Calculated properties

Compound, Space group, Functional, Result
BiCrO4, P2/c, DFT-HSE06, theoretical smallest valence-to-conduction band separation at the same k-point 1.45 eV
Pd8SbAs2, C2/m, DFT-r2SCAN, ⟨V_Bader⟩(Pd) 16.1 Å3; ⟨V_Bader⟩(Sb) 17.7 Å3; ⟨V_Bader⟩(As) 14.1 Å3